Relaxed structures from a DFT study of Pd on In's site in InP (F-43m)

They can include metastable forms and reference structures, such as a clean host or a free molecule. Learned potentials proposed many of the starting structures, and made any amorphous part.

A periodic cell (In127P128Pd, charge +1), relaxed in r2SCAN:
256
Lattice="-11.8135 11.8135 11.8135 11.8135 -11.8135 11.8135 11.8135 11.8135 -11.8135" pbc="T T T"
P 13.277 7.457 -7.459
P 10.329 10.359 -7.423
In 11.811 5.954 -5.956
In 5.904 5.904 -5.905
In 8.859 8.871 -5.931
In 8.863 14.755 -5.927
P 13.28 4.464 -4.466
P 10.339 7.403 -4.45
P 7.396 4.436 -4.438
P 19.187 4.426 -4.427
P 4.423 7.37 -4.423
P 7.381 10.336 -4.442
P 10.336 13.283 -4.444
In 5.932 2.955 -2.955
In 11.814 2.975 -2.976
In 17.676 2.969 -2.97
In 8.869 5.919 -2.965
In 14.752 5.923 -2.967
In 5.906 8.856 -2.958
In 11.812 8.873 -2.963
In 2.954 11.813 -2.95
In 8.856 11.814 -2.961
In 5.907 14.769 -2.959
In 2.951 5.888 -2.943
In 2.954 17.742 -2.945
P 7.415 1.482 -1.484
P 13.277 1.487 -1.488
P 19.13 1.483 -1.485
P 4.443 4.416 -1.478
P 10.346 4.445 -1.486
P 16.217 4.442 -1.482
P 1.477 7.371 -1.471
P 7.386 7.383 -1.482
P 13.285 7.397 -1.482
P 4.432 10.334 -1.479
P 10.333 10.341 -1.481
P 1.479 13.293 -1.474
P 7.381 13.29 -1.481
P 4.431 16.253 -1.479
P 1.482 19.234 -1.456
P 1.475 1.306 -1.307
Pd -0.002 0.007 0.001
In 5.957 0 -0.001
In 11.813 0 -0.001
In 17.669 -0.001 -0.001
In 2.995 2.918 0.007
In 20.63 2.918 -0.012
In 8.882 2.963 -0.002
In 14.745 2.963 -0.001
In 0 5.888 -0.001
In 5.916 5.904 0.005
In 11.813 5.921 -0.001
In 17.71 5.903 -0.007
In 2.957 8.854 -0.002
In 8.859 8.864 0
In -0.001 11.813 -0.001
In 5.906 11.813 -0.001
In 2.957 14.773 0
In 8.859 14.763 -0.002
In -0.001 17.739 -0.001
P 22.152 1.308 1.307
P 7.415 -1.482 1.481
P 13.277 -1.487 1.486
P 4.496 1.484 1.482
P 10.349 1.487 1.486
P 16.211 1.482 1.481
P 1.483 4.392 1.452
P 7.41 4.442 1.479
P 13.281 4.445 1.483
P 19.184 4.415 1.476
P 4.431 7.374 1.476
P 10.341 7.397 1.479
P 16.24 7.383 1.479
P 1.48 10.334 1.471
P 7.381 10.336 1.478
P 4.432 13.293 1.476
P 10.333 13.286 1.478
P 1.477 16.256 1.469
In -0.003 2.844 2.841
In 0 20.784 2.84
In 2.991 0.011 2.911
In 20.629 -0.011 2.916
In 2.953 5.885 2.941
In 0.001 8.853 2.939
In 2.954 11.814 2.948
In -0.002 14.774 2.939
In 2.95 17.74 2.94
In 5.931 -2.954 2.952
In 11.814 -2.975 2.974
In 17.675 -2.97 2.968
In 8.882 0 2.962
In 14.744 0 2.962
In 5.95 2.969 2.968
In 11.812 2.975 2.974
In 17.694 2.954 2.953
In 8.874 5.923 2.965
In 14.757 5.919 2.962
In 5.907 8.858 2.956
In 11.814 8.873 2.96
In 8.856 11.812 2.958
In 5.906 14.77 2.955
P 7.394 -4.436 4.435
P 19.186 -4.426 4.425
P 4.439 -1.476 4.41
P 10.346 -1.485 4.443
P 16.217 -1.48 4.441
P 1.482 1.454 4.39
P 7.409 1.48 4.441
P 13.28 1.484 4.443
P 19.184 1.477 4.414
P -1.465 4.358 4.356
P 4.439 4.426 4.425
P 16.231 4.436 4.435
P 1.474 7.365 4.41
P 7.39 7.392 4.442
P 13.287 7.402 4.447
P -1.472 10.333 4.415
P 4.428 10.334 4.43
P 10.336 10.344 4.442
P -4.428 13.294 4.43
P 1.472 13.294 4.415
P 7.382 13.291 4.439
P -1.475 16.261 4.41
P 4.423 16.257 4.42
P 13.28 -4.464 4.463
P 10.346 4.464 4.463
In 5.904 -5.904 5.902
In 8.868 -2.963 5.917
In 14.752 -2.966 5.922
In 2.949 -2.941 5.886
In -0.001 0 5.885
In 5.914 0.005 5.9
In 11.813 0 5.92
In 17.71 -0.005 5.902
In 2.953 2.942 5.882
In 8.874 2.966 5.922
In 14.757 2.963 5.917
In -5.905 5.904 5.902
In 0.002 5.86 5.858
In 5.909 5.909 5.908
In -2.939 8.848 5.888
In 2.944 8.85 5.894
In 8.863 8.872 5.925
In -5.898 11.808 5.909
In 0 11.813 5.891
In 5.898 11.819 5.911
In -2.945 14.776 5.894
In 2.938 14.779 5.889
In 8.86 14.756 5.928
In 11.811 -5.955 5.954
In 11.814 5.955 5.954
P -1.467 7.349 7.348
P 4.422 -4.421 7.368
P 10.339 -4.448 7.401
P 1.476 -1.47 7.369
P 7.384 -1.48 7.38
P 13.285 -1.481 7.396
P 4.431 1.477 7.372
P 10.341 1.48 7.396
P 16.24 1.48 7.382
P -4.424 4.422 7.369
P 1.474 4.411 7.364
P 7.39 4.443 7.39
P 13.287 4.448 7.401
P -7.374 7.387 7.386
P 4.418 7.377 7.376
P -4.404 10.333 7.37
P 1.467 10.329 7.368
P 7.373 10.337 7.4
P -7.372 13.291 7.398
P -1.468 13.298 7.368
P 4.403 13.294 7.37
P 10.331 13.267 7.421
P 13.278 -7.457 7.456
P 10.348 7.457 7.456
In -2.939 5.89 8.847
In 2.944 5.895 8.849
In -5.863 8.844 8.843
In -0.001 8.839 8.837
In -2.932 11.813 8.849
In 2.931 11.813 8.849
In 8.859 -5.929 8.869
In 5.906 -2.956 8.855
In 11.812 -2.961 8.872
In 2.957 -0.001 8.852
In 8.858 0.001 8.862
In 0.001 2.94 8.851
In 5.907 2.957 8.856
In 11.814 2.961 8.872
In 8.862 5.926 8.871
In 5.881 8.859 8.859
In -8.818 11.804 8.896
In 8.821 11.823 8.899
In 11.816 -8.972 8.97
In 11.811 8.972 8.971
P 7.381 -4.44 10.335
P 4.432 -1.477 10.332
P 10.333 -1.48 10.34
P 1.48 1.472 10.332
P 7.38 1.479 10.335
P -1.472 4.416 10.332
P 4.427 4.431 10.332
P 10.336 4.442 10.342
P -4.404 7.371 10.332
P 1.467 7.369 10.327
P 7.37 7.398 10.336
P -7.317 10.33 10.328
P -1.464 10.327 10.325
P 4.397 10.331 10.33
P 10.33 -7.422 10.358
P 10.343 10.506 10.512
In 8.856 -2.96 11.813
In 2.953 -2.949 11.811
In -0.001 0 11.812
In 5.906 0 11.812
In 2.954 2.949 11.813
In 8.856 2.959 11.811
In -5.898 5.911 11.807
In 0 5.892 11.812
In 5.896 5.91 11.818
In -8.819 8.897 11.8
In -2.932 8.851 11.812
In 2.931 8.851 11.812
In 8.819 8.897 11.822
P -10.345 10.508 13.113
P 10.336 -4.443 13.282
P 1.479 -1.472 13.292
P 7.381 -1.48 13.289
P 4.432 1.477 13.292
P 10.333 1.48 13.284
P -4.428 4.431 13.292
P 1.472 4.416 13.293
P 7.381 4.439 13.29
P -7.373 7.4 13.288
P -1.468 7.369 13.297
P 4.403 7.371 13.292
P 10.329 7.42 13.266
P 7.316 10.329 13.296
In 8.862 -5.926 14.754
In 5.906 -2.957 14.768
In 2.956 0.001 14.772
In 8.859 -0.001 14.761
In -0.001 2.94 14.773
In 5.906 2.956 14.77
In -2.945 5.895 14.775
In 2.938 5.89 14.778
In 8.859 5.928 14.755
P 7.389 -4.443 16.234
P 4.431 -1.477 16.252
P 1.476 1.47 16.255
P -1.475 4.411 16.261
P 4.423 4.422 16.256
In 2.953 -2.943 17.741
In 0 0 17.739
In 2.95 2.941 17.738
P 1.483 -1.454 19.234

A periodic cell (In127P128Pd, charge +1), relaxed in HSE06:
256
Lattice="-11.8044 11.8044 11.8044 11.8044 -11.8044 11.8044 11.8044 11.8044 -11.8044" pbc="T T T"
In 11.8 8.969 -8.969
P 13.268 7.458 -7.458
P 10.322 10.352 -7.415
In 11.802 5.954 -5.954
In 5.898 5.898 -5.897
In 8.851 8.862 -5.924
In 8.855 14.741 -5.923
P 13.269 4.464 -4.464
P 7.389 4.432 -4.431
P 19.17 4.423 -4.423
P 4.419 7.362 -4.416
P 10.331 7.397 -4.445
P 7.375 10.328 -4.437
P 10.328 13.272 -4.44
P 7.385 16.221 -4.442
In 11.805 2.975 -2.974
In 17.655 2.97 -2.97
In 8.862 5.914 -2.961
In 14.739 5.922 -2.965
In 5.901 8.849 -2.953
In 11.802 8.867 -2.959
In 8.849 11.805 -2.957
In 5.902 14.758 -2.955
In 5.93 2.95 -2.95
In 2.948 5.881 -2.936
In 2.952 11.804 -2.946
In 2.952 17.729 -2.941
P 7.414 1.481 -1.481
P 13.265 1.487 -1.486
P 19.102 1.484 -1.483
P 4.439 4.408 -1.474
P 10.339 4.443 -1.484
P 16.2 4.441 -1.479
P 1.475 7.364 -1.468
P 7.38 7.377 -1.479
P 13.274 7.393 -1.479
P 4.429 10.325 -1.475
P 10.325 10.334 -1.478
P 1.479 13.283 -1.47
P 7.374 13.28 -1.478
P 4.428 16.242 -1.476
P 1.481 19.22 -1.452
P 1.492 1.295 -1.295
In 5.961 0 0
In 11.804 0 0
In 17.647 0 0.001
In 3.004 2.919 0.024
In 20.605 2.917 -0.023
In 8.878 2.962 0.001
In 14.73 2.962 0
In 0 5.883 0.001
In 5.913 5.898 0.007
In 11.804 5.919 0.001
In 17.695 5.898 -0.006
In 2.955 8.847 0
In 8.852 8.858 0.001
In 0 11.804 0
In 5.902 11.804 0.001
In 2.955 14.762 0.001
In 8.851 14.751 0
In -0.001 17.725 0.001
P 1.487 -1.294 1.293
P 22.117 1.293 1.295
P 7.414 -1.481 1.482
P 13.265 -1.487 1.487
P 19.102 -1.485 1.486
P 4.506 1.485 1.485
P 10.343 1.487 1.487
P 16.193 1.481 1.482
P 1.481 4.388 1.453
P 7.407 4.441 1.48
P 13.269 4.443 1.485
P 19.169 4.408 1.475
P 4.428 7.367 1.477
P 10.334 7.393 1.481
P 16.228 7.377 1.48
P 1.479 10.326 1.471
P 7.374 10.328 1.48
P 4.429 13.283 1.477
P 10.324 13.275 1.479
P 1.475 16.244 1.469
In 0.002 2.835 2.835
In 3.001 0.025 2.917
In 20.604 -0.024 2.919
In 2.952 5.88 2.942
In 0.001 8.845 2.938
In 2.952 11.805 2.947
In -0.002 14.763 2.938
In 2.948 17.728 2.937
In 11.805 -2.975 2.975
In 17.654 -2.971 2.971
In 5.929 -2.95 2.95
In 8.878 0.001 2.962
In 14.73 -0.001 2.963
In 5.953 2.97 2.971
In 11.803 2.975 2.975
In 17.678 2.95 2.951
In 8.869 5.922 2.966
In 14.746 5.914 2.962
In 5.902 8.85 2.956
In 11.806 8.867 2.96
In 8.849 11.804 2.958
In 5.901 14.76 2.955
P -1.465 4.346 4.346
P 7.388 -4.432 4.432
P 19.169 -4.423 4.424
P 4.437 -1.474 4.407
P 10.339 -1.484 4.443
P 16.2 -1.48 4.442
P 1.481 1.453 4.389
P 7.407 1.48 4.442
P 13.269 1.484 4.443
P 19.169 1.474 4.409
P 4.438 4.423 4.424
P 16.219 4.432 4.433
P 1.473 7.358 4.408
P 7.385 7.388 4.443
P 13.277 7.397 4.447
P -1.471 10.324 4.412
P 4.424 10.325 4.429
P 10.328 10.336 4.441
P -4.424 13.284 4.428
P 1.47 13.284 4.412
P 7.375 13.281 4.438
P 4.418 16.247 4.417
P -1.474 16.25 4.408
P 13.269 -4.464 4.465
P 10.339 4.464 4.465
In 5.898 -5.898 5.899
In 8.862 -2.962 5.914
In 14.739 -2.966 5.922
In 2.948 -2.936 5.881
In -0.001 0 5.884
In 5.912 0.006 5.898
In 11.804 0 5.919
In 17.695 -0.006 5.899
In 2.952 2.942 5.88
In 8.869 2.965 5.922
In 14.746 2.962 5.914
In -5.899 5.898 5.899
In 0.001 5.85 5.851
In 5.905 5.906 5.907
In -2.935 8.839 5.883
In 2.941 8.843 5.891
In 8.855 8.868 5.924
In -5.891 11.798 5.906
In 0 11.804 5.886
In 5.891 11.81 5.908
In 8.851 14.746 5.925
In -2.942 14.766 5.891
In 2.934 14.77 5.883
In 11.802 -5.954 5.954
In 11.805 5.954 5.954
P -1.465 7.34 7.341
P 4.418 -4.416 7.362
P 10.331 -4.446 7.398
P 1.475 -1.468 7.365
P 7.38 -1.479 7.377
P 13.274 -1.48 7.394
P 4.428 1.476 7.367
P 10.333 1.48 7.394
P 16.228 1.479 7.377
P 1.473 4.407 7.359
P 7.385 4.442 7.389
P 13.277 4.446 7.398
P -7.366 7.381 7.382
P 4.415 7.373 7.373
P -4.397 10.324 7.363
P 1.465 10.32 7.362
P 7.366 10.331 7.398
P -7.365 13.279 7.396
P -1.466 13.288 7.362
P 4.396 13.284 7.364
P 10.323 13.257 7.417
P 13.268 -7.458 7.459
P 10.34 7.458 7.459
In 5.901 -2.954 8.849
In 2.955 -0.001 8.847
In 0.001 2.937 8.846
In -2.935 5.883 8.839
In 2.941 5.891 8.843
In -5.851 8.834 8.834
In -0.002 8.829 8.83
In -2.927 11.804 8.843
In 2.926 11.805 8.843
In 8.851 -5.925 8.863
In 11.802 -2.959 8.868
In 8.851 0.001 8.858
In 5.902 2.955 8.851
In 11.806 2.959 8.868
In 8.855 5.923 8.869
In 5.874 8.854 8.855
In -8.8 11.781 8.886
In 8.802 11.829 8.888
In 11.802 -8.969 8.969
In 11.807 8.968 8.969
P 7.375 -4.437 10.328
P 4.429 -1.476 10.326
P 10.324 -1.479 10.334
P 1.479 1.471 10.326
P 7.374 1.479 10.329
P -1.471 4.411 10.325
P 4.423 4.428 10.326
P 10.328 4.44 10.337
P -4.397 7.363 10.325
P 1.465 7.362 10.321
P 7.365 7.396 10.331
P -7.299 10.32 10.32
P -1.462 10.317 10.318
P 4.389 10.323 10.324
P 10.322 -7.416 10.352
P 10.314 10.508 10.512
Pd 11.804 -11.802 11.801
In 8.849 -2.958 11.806
In 2.952 -2.947 11.804
In 0 0 11.805
In 5.902 0 11.805
In 2.952 2.947 11.806
In 8.849 2.957 11.804
In -5.892 5.907 11.799
In -0.001 5.886 11.805
In 5.891 5.906 11.811
In -2.927 8.842 11.804
In 2.925 8.842 11.806
In -8.802 8.887 11.78
In 8.8 8.886 11.83
P 10.328 -4.44 13.273
P 1.479 -1.471 13.284
P 7.374 -1.479 13.281
P 4.429 1.476 13.284
P 10.325 1.479 13.275
P -4.425 4.428 13.284
P 1.47 4.411 13.285
P 7.375 4.437 13.281
P -7.366 7.397 13.278
P -1.466 7.362 13.289
P 4.396 7.363 13.285
P 10.322 7.415 13.258
In 8.855 -5.923 14.741
In 8.851 5.924 14.747
In 5.902 -2.956 14.759
In 2.955 0.001 14.763
In 8.852 -0.001 14.751
In -0.002 2.937 14.764
In 5.901 2.954 14.76
In -2.942 5.891 14.767
In 2.934 5.883 14.77
P 7.385 -4.442 16.221
P 4.428 -1.476 16.242
P 1.475 1.468 16.245
P 4.419 4.416 16.247
P -1.474 4.407 16.251
In 2.952 -2.942 17.73
In 0 0 17.726
In 2.948 2.936 17.728
P 1.482 -1.453 19.221

A periodic cell (In127P128Pd, charge +1, net moment 2 μB), relaxed in HSE06:
256
Lattice="-11.8044 11.8044 11.8044 11.8044 -11.8044 11.8044 11.8044 11.8044 -11.8044" pbc="T T T"
P 10.422 13.091 -10.408
In 11.788 8.915 -8.877
In 8.846 11.769 -8.845
P 7.373 7.38 -7.373
P 13.273 7.42 -7.405
P 10.321 10.33 -7.353
P 7.385 13.276 -7.385
In 5.898 5.898 -5.898
In 11.8 5.926 -5.919
In 8.841 8.845 -5.885
In 5.901 11.798 -5.901
In 8.856 14.747 -5.901
P 7.378 4.425 -4.427
P 13.277 4.443 -4.441
P 4.42 7.367 -4.42
P 10.329 7.379 -4.42
P 7.37 10.328 -4.417
P 4.427 13.284 -4.427
P 10.326 13.279 -4.415
In 14.753 5.905 -2.953
In 2.95 11.804 -2.951
In 2.946 5.886 -2.945
In 8.851 5.898 -2.947
In 5.893 8.846 -2.944
In 11.803 8.854 -2.942
In 8.846 11.805 -2.941
In 5.897 14.762 -2.949
In 2.946 17.728 -2.947
P 4.404 4.391 -1.472
P 10.331 4.426 -1.476
P 16.227 4.423 -1.475
P 1.473 7.366 -1.473
P 7.365 7.364 -1.473
P 13.282 7.377 -1.472
P 4.42 10.326 -1.473
P 10.323 10.327 -1.47
P 1.475 13.283 -1.476
P 7.368 13.285 -1.472
P 4.417 16.246 -1.475
In 5.92 0.002 0.001
In 11.804 0 0
In 17.687 -0.002 0.001
In 2.931 2.894 0.003
In 8.861 2.95 0.001
In 14.747 2.95 -0.001
In 20.698 2.874 -0.021
In 0.001 5.887 0
In 5.888 5.882 0.003
In 11.804 5.902 0.001
In 17.73 5.871 -0.004
In 2.946 8.847 0.001
In 8.843 8.846 0
In 0 11.804 -0.001
In 5.894 11.805 0.001
In 2.946 14.762 0
In 8.84 14.766 0.001
In -0.003 17.722 0.002
P 1.379 -1.3 1.415
P 7.388 -1.475 1.478
P 13.274 -1.478 1.482
P 19.16 -1.475 1.481
P 4.444 1.473 1.48
P 10.333 1.478 1.483
P 16.22 1.475 1.478
P 1.472 4.395 1.466
P 7.383 4.425 1.476
P 13.277 4.427 1.478
P 19.223 4.371 1.467
P -1.473 7.366 1.472
P 4.419 7.366 1.475
P 10.327 7.378 1.473
P 1.474 10.326 1.475
P 7.369 10.325 1.473
P -1.475 13.283 1.475
P 4.421 13.284 1.474
P 10.321 13.284 1.47
P 1.472 16.243 1.473
In 5.904 -2.943 2.949
In 0.022 2.88 2.918
In 17.706 2.942 2.948
In -2.941 5.881 2.942
In 2.949 5.884 2.948
In 14.758 5.898 2.949
In 0 8.847 2.947
In 5.897 8.848 2.949
In 11.806 8.854 2.944
In -2.949 11.804 2.949
In 2.949 11.805 2.949
In 8.846 11.805 2.943
In -0.001 14.761 2.947
In 5.893 14.764 2.945
In -2.95 17.723 2.949
In 2.942 17.726 2.944
In 11.804 -2.959 2.961
In 17.69 -2.959 2.962
In 2.962 0.027 2.962
In 8.861 0 2.958
In 14.746 0 2.958
In 5.916 2.957 2.96
In 11.804 2.96 2.963
In 8.856 5.906 2.953
P 7.374 -4.424 4.425
P 13.277 -4.442 4.44
P 4.423 -1.474 4.424
P 10.331 -1.479 4.435
P 16.222 -1.477 4.434
P 1.483 1.469 4.449
P 7.386 1.478 4.434
P 13.276 1.48 4.435
P -1.467 4.376 4.39
P 4.43 4.424 4.431
P 10.332 4.445 4.443
P 16.235 4.423 4.425
P -4.418 7.361 4.418
P 1.474 7.364 4.419
P 7.378 7.38 4.428
P 13.281 7.38 4.423
P -1.474 10.325 4.422
P 4.424 10.325 4.425
P 10.326 10.33 4.416
P -4.425 13.283 4.425
P 1.473 13.283 4.422
P 7.37 13.283 4.419
P -1.475 16.243 4.42
P 4.418 16.245 4.419
In 5.898 -5.898 5.899
In 8.855 -2.957 5.907
In 14.749 -2.958 5.911
In 2.949 -2.944 5.906
In -0.001 -0.001 5.923
In 5.905 0.006 5.906
In 11.804 0 5.91
In 2.962 2.958 5.918
In 8.859 2.959 5.911
In 14.754 2.957 5.907
In -5.899 5.899 5.899
In 0.003 5.874 5.881
In 5.905 5.906 5.906
In 11.807 5.929 5.922
In -2.946 8.844 5.893
In 2.948 8.847 5.897
In 8.854 8.86 5.898
In -5.898 11.799 5.898
In -0.001 11.804 5.895
In 5.897 11.81 5.898
In -2.949 14.761 5.897
In 2.945 14.764 5.894
In 8.845 14.76 5.89
P 4.426 -4.425 7.376
P 10.329 -4.44 7.385
P 1.478 -1.475 7.389
P 7.378 -1.479 7.379
P 13.277 -1.479 7.383
P 4.434 1.477 7.387
P 10.33 1.479 7.383
P -4.425 4.424 7.374
P 1.475 4.424 7.383
P 7.385 4.439 7.385
P 13.279 4.441 7.386
P -7.376 7.382 7.375
P -1.473 7.358 7.36
P 4.427 7.379 7.378
P 10.333 7.424 7.41
P -4.42 10.326 7.371
P 1.472 10.325 7.369
P 7.377 10.328 7.378
P -7.378 13.282 7.377
P -1.473 13.283 7.37
P 4.418 13.282 7.371
P 10.325 13.275 7.362
P 7.374 16.228 7.374
In -0.001 8.843 8.841
In -5.893 8.851 8.846
In -8.844 11.791 8.842
In -2.943 11.804 8.847
In 2.942 11.804 8.847
In 8.842 11.824 8.84
In 0 14.764 8.843
In 5.889 14.76 8.844
In 8.857 -5.922 8.856
In 5.907 -2.958 8.856
In 11.803 -2.957 8.857
In 2.958 0 8.863
In 8.854 0.001 8.855
In 0 2.95 8.862
In 5.911 2.959 8.86
In 11.805 2.957 8.858
In -2.95 5.899 8.851
In 2.952 5.906 8.856
In 8.859 5.919 8.86
In 5.897 8.859 8.854
In 11.81 8.924 8.886
In -5.897 14.751 8.854
P 10.341 -7.412 10.334
P 7.386 -4.441 10.33
P 4.435 -1.48 10.333
P 10.329 -1.478 10.329
P 1.481 1.478 10.334
P 7.383 1.478 10.331
P -1.479 4.428 10.332
P 4.439 4.441 10.332
P 10.331 4.438 10.332
P -4.424 7.381 10.328
P 1.472 7.377 10.327
P 7.401 7.415 10.333
P 13.267 7.414 10.338
P -7.365 10.34 10.325
P -1.471 10.325 10.321
P 4.415 10.329 10.326
P -4.417 13.279 10.326
P 1.47 13.283 10.322
P 7.36 13.27 10.322
P 10.386 10.488 10.416
P -10.395 13.136 10.404
In 2.964 -2.962 11.805
In 8.857 -2.957 11.804
In 0 0 11.805
In 5.909 0 11.805
In 2.961 2.958 11.805
In 8.857 2.957 11.805
In -5.926 5.932 11.801
In -0.001 5.902 11.805
In 5.916 5.923 11.808
In -8.894 8.93 11.792
In -2.944 8.855 11.803
In 2.942 8.854 11.805
In 8.873 8.91 11.813
P 4.446 -4.448 13.277
P 1.483 -1.48 13.275
P 7.383 -1.48 13.279
P 4.434 1.479 13.277
P -4.446 4.447 13.276
P 1.476 4.427 13.277
P 7.384 4.438 13.279
P -7.417 7.43 13.273
P -1.474 7.378 13.281
P 4.42 7.379 13.28
P 10.332 7.409 13.274
In 2.957 -0.001 14.747
In -0.002 2.95 14.748
In 5.911 -2.961 14.75
In 5.907 2.956 14.753
In -2.954 5.906 14.753
In 2.947 5.899 14.757
P 4.433 -1.479 16.224
P 1.478 1.475 16.22
P -1.477 4.425 16.226
P 4.426 4.425 16.231
In 2.958 -2.954 17.696
In -0.001 0.001 17.687
In 2.95 2.946 17.701
In -0.003 5.88 17.722
P 1.478 -1.466 19.169
P 1.472 4.388 19.206
In -0.003 2.889 20.681
Pd 0.003 -0.004 23.602
